With DFT-r2SCAN, we obtain for Al3AgY3 in C2/m, no. 12 a 44 component of the elastic stiffness tensor in Voigt notation of 55.4 GPa, a 55 component of the elastic stiffness tensor in Voigt notation of 37.3 GPa, a 66 component of the elastic stiffness tensor in Voigt notation of 43.7 GPa, a 15 component of the elastic stiffness tensor in Voigt notation of -1.0 GPa, a 25 component of the elastic stiffness tensor in Voigt notation of 0.9 GPa and a 35 component of the elastic stiffness tensor in Voigt notation of 2.7 GPa.

Calculations on Sr3Au8In3 in C2/m with DFT-r2SCAN yield a 44 component of the elastic stiffness tensor in Voigt notation of 27.8 GPa, a 55 component of the elastic stiffness tensor in Voigt notation of 19.9 GPa, a 66 component of the elastic stiffness tensor in Voigt notation of 21.1 GPa, a 15 component of the elastic stiffness tensor in Voigt notation of -8.1 GPa, a 25 component of the elastic stiffness tensor in Voigt notation of -1.8 GPa and a 35 component of the elastic stiffness tensor in Voigt notation of -4.6 GPa.